Computed values

Ba4InI3 (P2/c); r2SCAN+rVV10; shear elastic modulus: 9 GPa; Young's modulus E: 23 GPa
Sb8Se3 (R-3m); r2SCAN+D4; bulk modulus K: 35 GPa